Simulation summary

Q: What does RPBE+D3 give for indium bismuthide (No. 59) (biaxially strained by -1% in the (001) plane) (remark: doubtful: it includes the strain energy of another functional's geometry)?
A: The strain-induced change in total energy is 9.582 meV per atom.

Q: What does DFT-LDA give for ordered Mg0.5Zn0.5Te (No. 156) ((0001) in-plane biaxial strain of +2%, no out-of-plane cell relaxation)?
A: The strain-induced change in total energy is 7.168 meV per atom and the mean in-plane normal stress in the tension-positive convention is 1.826 GPa.

Task: estimate the DFT (PBE) result for ordered InP0.5As0.5 (No. 115) (biaxially strained by +3% in the (001) plane).
Answer: strain-induced change in total energy 10.42 meV per atom and mean in-plane normal stress in the tension-positive convention 2.054 GPa

Q: What does PET-OMat-S (machine-learned potential) give for CGePbSn (No. 156) (biaxially strained by +1.5% in the (0001) plane)?
A: The strain-induced change in total energy is 3.897 meV per atom and the mean in-plane normal stress in the tension-positive convention is 1.637 GPa.

Task: estimate the Stillinger-Weber (force field) result for CdS5SeZn5 (No. 156) (biaxially strained by -1.6% in the (10-10) plane).
Answer: strain-induced change in total energy 4.640 meV per atom and mean in-plane normal stress in the tension-positive convention -2.264 GPa

Task: estimate the vdW-DF-cx result for AgSbCl4 (C2/m) (+3% biaxial strain in the (100) plane).
Answer: strain-induced change in total energy 5.138 meV per atom and mean in-plane normal stress in the tension-positive convention 0.999 GPa

Task: estimate the DFT (PBE) result for Nb3O8W (No. 12) (-1.5% [010] uniaxial strain).
Answer: strain-induced change in total energy 2.092 meV per atom and longitudinal stress in uniaxial tension (+) or compression (−) -4.567 GPa

Q: What does MACE-MPA-0 (machine-learned potential) give for GeMg2O6Sn (No. 146) (biaxially strained by +0.5% in the (0001) plane)?
A: The strain-induced change in total energy is 0.626 meV per atom and the mean in-plane normal stress in the tension-positive convention is 1.829 GPa.

Q: What does PET-MAD-S 1.6 (machine-learned potential) give for NbO6Pb2Zr (No. 123) ((001) in-plane biaxial strain of -4.5%, no out-of-plane cell relaxation)?
A: The strain-induced change in total energy is 87.97 meV per atom and the mean in-plane normal stress in the tension-positive convention is -26.07 GPa.

Task: estimate the PET-OMat-S (machine-learned potential) result for Al4NiRu (No. 166) (biaxially strained by +3% in the (10-10) plane).
Answer: strain-induced change in total energy 13.68 meV per atom and mean in-plane normal stress in the tension-positive convention 4.384 GPa

Q: What does DFT (PBEsol) give for Al2GaIn3Sb6 (No. 115) ((001) in-plane biaxial strain of +2%, no out-of-plane cell relaxation)?
A: The strain-induced change in total energy is 7.917 meV per atom and the mean in-plane normal stress in the tension-positive convention is 1.820 GPa.

Task: estimate the EAM (force field) result for Al3Co (No. 221) (+2.4% axial strain along [111] at fixed cross-section).
Answer: strain-induced change in total energy 3.503 meV per atom and longitudinal stress in uniaxial tension (+) or compression (−) 3.123 GPa